Formula; Space group; Method; Formation enthalpy [eV atom⁻¹]
magnesium silver antimonide; Cmcm; DFT (r2SCAN); -0.19
Pt2RhO4; P42/mmc; DFT (r2SCAN); -0.62
B2 WMo; Pm-3m; DFT (PBE); -0.01
C15 CaPd2; Fd-3m; DFT (PBE); -0.70
Cu2V2F15; P-1; r2SCAN+U; -2.38
Cu2PdCl4; P21/c; r2SCAN+rVV10; -0.67
K3BP2; Immm; DFT (r2SCAN); -0.54
LiIr2Al; Fm-3m; DFT (r2SCAN); -0.59
Hf3Ir3Ge2Sb; P-62m; DFT (r2SCAN); -0.77
MnIn2Cl4; I4/mmm; r2SCAN+U+rVV10; -1.21
SrCrO2; P4/mmm; r2SCAN+rVV10; -2.58
CoHfF6; P21/c; r2SCAN+U; -3.43
Pb2ZnTeO6; Fm-3m; DFT (r2SCAN); -1.29
Li2TlVO4; I-42m; r2SCAN+rVV10; -2.19
P3N3Br6Cl2; Cm; r2SCAN+D4; -0.40
HoYO3; R32; optB86b-vdW; -3.75